[r2SCAN meta-GGA] α-cristobalite SiO2(101) with 4.9 single silanols per nm², recoil ejection of Si(OH) from the surface, T = 0 K, supercell area 1.63 nm², outward normal recoil of the whole Si(OH) species, with its Si atom 1.59 Å deeper than the topmost atom and 3 Si–O bonds to the surface: mean length of its Si-O bonds to the surface (before the kick) = 1.62 Å, Si-O bond length within the group (before the kick) = 1.63 Å, O-H bond length within the group (before the kick) = 0.97 Å, group Bader charge q_Bader before recoil = 2.44 e, Bader charge on the kicked Si atom before the kick = 3.23 e, average Bader charge on the bonded O neighbours prior to recoil = -1.62 e
[PBEsol ΔSCF on r2SCAN+rVV10 geometries] a-InGaZnO₄ (6.9 OH/nm²), surface Ga atom (bonded to 5 O; 4.4 Å below the adsorbate-free surface's top heavy atom) beside reacted GaCl3 (split into Cl2Ga (on O) and Cl (on Zn)), at a coverage of 0.86/nm² (remark: its lab check passed, but had no case like this; one small patch, and a learned potential made the glass; the surface is metastable, as it has a lower form; its calibration, in a metal, may not carry over; other products may be lower): Ga 2p3/2 core-level binding energy (CLBE, from the surface's pre-adsorption vacuum level, aligned to one measured peak) = 1121.68 eV
[r2SCAN+rVV10] surface-hydroxylated m-HfO₂(-111) (2.3 OH_t and 2.3 OH_br per nm²), surface Hf atom (bonded to 6 O, and to O of the adsorbate; 1.6 Å below the adsorbate-free surface's top heavy atom; one of 2 alike) beside intact adsorbed SiPh(OMe)3, at a coverage of 0.76/nm²: minimum bond distance r_min(Hf–O) = 2.05 Å, longest Hf–O bond = 2.36 Å, Hf(surface)-O(adsorbate) bond distance = 2.18 Å
[harmonic transition-state theory on optB88-vdW//rev-vdW-DF2] transfer of the cyclo-CH₂CHCHCHCHCH ligand from the Ru adatom of Ru(cyclo-CH₂CHCHCHCHCH)* to the Ru(10-11) surface (remark: the same calculation in rev-vdW-DF2 missed its lab check on barriers; the barrier may be too low, as DFT didn't follow the whole path): base-10 logarithm of the forward reaction rate constant in s⁻¹ at 200 °C = 6.7, base-10 logarithm of the forward reaction rate constant in s⁻¹ at 300 °C = 7.8, base-10 logarithm of the forward reaction rate constant in s⁻¹ at 400 °C = 8.6, log10 of the reverse reaction rate per site in s⁻¹ at unit coverages and 300 °C = 5.5
[r2SCAN+rVV10] HfCl₄ on H-terminated Ge(110), all top-layer Ge dangling bonds capped by H, intact molecule, surface coverage 0.74 nm^-2: adsorbate charge state from Bader charge analysis (net charge, electron gain negative) = -0.03 e, vacuum energy level shift on adsorption = 0.19 eV
[transition-state theory on r2SCAN+rVV10] amorphous WO₃ with 4.1 OH/nm² (model of the native oxide on W), reaction O-H* + Ru(tmm)(CO)3 → O-Ru(CO)3(tmm·H)* (Ru(tmm)(CO)3 = tricarbonyl(trimethylenemethane)ruthenium) at a full inhibitor layer of (dimethylamino)trimethylsilane (bound by SiMe3(NMe2) + H* → SiC3H9* + C2H7N; 2.7 per nm²), 1.46 nm² periodic slab, gas held at 10 Pa (remark: not checked against measurements; a higher saddle may lie on the way; one patch of a glass that a learned potential made; the product can fall back, so it assumes a further step that takes 1 s; with estimated vibrations): lg(r_net / s⁻¹) per site, competing pathways excluded, T = 150 °C = -40.8, lg(r_net / s⁻¹) per site, competing pathways excluded, T = 250 °C = -35.7, lg(r_net / s⁻¹) per site, competing pathways excluded, T = 350 °C = -32.2
[r2SCAN+rVV10] clean copper (111) surface, reaction HfCl4 → HfCl3* + Cl* at a full inhibitor layer of pyridine (bound by pyridine → C5H4N* + ½ H2; 4.7 per nm²), less one molecule per cell,, surface cell area 1.48 nm² (remark: not checked against measurements; the inhibitors move aside, over an unknown barrier; the top may be a constrained point on the way into the layer): ΔETS (vs. separated reactants) = -0.63 eV, shift of the transition-state energy by the inhibitor, inhibited less uninhibited surface, each at its best site = 0.48 eV
[DFT-LDA] rutile TiO2 with 2 Te for Ti in 8 formula units, one quasi-random cell, stress-free, space group Cm, the ideal rutile cell's axes a ≤ b, single domain at 0 K and fixed strain (remark: the same calculation in r2SCAN+rVV10 missed its lab check; the cell is polar, so this may be a frozen ferroelectric's response; undoped rutile TiO2 comes out much too soft): orientationally averaged static dielectric constant = 162, static κ along the a axis = 153, static κ along the b axis = 153, static k value in the c direction = 180
[rev-vdW-DF2//r2SCAN+rVV10] clean tungsten (110) surface, reaction [C2H3O2]* + Hf(NMe2)4 → NMe2* + [C2H3O2]Hf(NMe2)3* (Hf(NMe2)4 = tetrakis(dimethylamido)hafnium) at a full inhibitor layer of acetic acid (bound by AcOH → C2H3O2* + ½ H2; 7.4 per nm²), surface cell area 1.48 nm² (remark: not checked against measurements; from a constrained structure, not a true saddle): ΔETS (vs. separated reactants) = 7.38 eV, ΔE‡ (from the adsorbed state) = 7.89 eV
[r2SCAN+rVV10//rev-vdW-DF2] BHOH(a) → BH(a) + OH(a) on the molybdenum (321) surface (remark: not checked against measurements): ΔE of reaction with adsorbates at infinite separation = -0.69 eV